Computed values

orthorhombic ordered Ba0.5Sr0.5ZrO3 (space group No. 51), Pmma atomic arrangement with 67% mixed pairs by HSE06@PBE => calculated electronic band gap 5.3 eV
rhombohedral ordered PbS0.25Se0.5Te0.25 (space group No. 160), R3m atomic arrangement with 20% mixed pairs by PBEsol => calculated electronic band gap 0.3 eV
monoclinic CaPb2O5 (space group No. 15) by M06 => calculated electronic band gap 2.5 eV
orthorhombic Li2Ba2AsBi (space group No. 40) by TPSS => calculated electronic band gap 0.7 eV
rhombohedral Ca2Ni3As (space group No. 166) by TM => calculated electronic band gap 0.0 eV
rhombohedral KHCl2 (space group No. 166) by HISS => calculated electronic band gap 7.2 eV
orthorhombic AgS2TaO7 (space group No. 63), +1.6% biaxial strain parallel to (100), zero out-of-plane strain by HSE06+D3(BJ) => calculated electronic band gap 3.6 eV
Mg4SSe2Te (space group C222), +1.6% uniaxial strain along [001] by HSE12s => calculated electronic band gap 3.2 eV
monoclinic C10H16N2O3S4 (space group No. 15) by SCAN+rVV10 => calculated electronic band gap 3.1 eV
tetragonal Zr8V (space group No. 139) by HISS (remark: not the ground state; doubtful) => calculated electronic band gap 0.0 eV
tetragonal Ti3Pt4 (space group No. 139) by HSE12s => calculated electronic band gap 0.0 eV
orthorhombic Y4IrTe3 (space group No. 65) by r²SCAN => calculated electronic band gap 0.0 eV
monoclinic RbCrF3 (space group No. 12) by HSE06 => calculated electronic band gap 3.4 eV
trigonal MgCdZn4O6 (space group No. 156) by GW (G0W0@HSE06) => calculated electronic band gap 2.2 eV
β-SnS (space group Cmcm), +3% biaxial strain in the (001) plane, other dimensions held by PBEsol => calculated electronic band gap 0.2 eV; vs experiment: unstrained SnS (Pnma): band gap = 1.06 eV (single crystal, 300 K, indirect, XPS and IPES)
NiPtSi2 (space group Pmc21), on the lattice of IrPtSi2 by TM => calculated electronic band gap 0.0 eV
monoclinic ordered P4Se0.5S2.5 (space group No. 12) by rev-vdW-DF2 => calculated electronic band gap 0.0 eV
Hf3NbO8 (space group Cmmm), +2% uniaxial strain along [001] by HSE06 (remark: doubtful: a missing or small moment may come from starting with too little spin, or none) => calculated electronic band gap 0.0 eV
nitronium nitrate (N2O5) (space group No. 194), 0.5 GPa by GW (G0W0@HSE06) => calculated electronic band gap 6.1 eV
trigonal BaYCu2Pb2 (space group No. 164) by vdW-DF-cx => calculated electronic band gap 0.0 eV
orthorhombic Pb4Sn3S7 (space group No. 44), uniaxial [100] strain of -3% by HSE06 => calculated electronic band gap 0.0 eV
monoclinic Mn2Ag2AsS6 (space group No. 12), C2/m atomic arrangement with 67% mixed pairs by HSE06 (remark: not the ground state) => calculated electronic band gap 0.0 eV
Ba3Ga2O6 (space group R-3c) by PBEsol => calculated electronic band gap 2.7 eV
monoclinic ordered AsSe1.5S0.5 (space group No. 8), using the Sb2Se3S cell parameters by r2SCAN+D3(BJ) => calculated electronic band gap 0.7 eV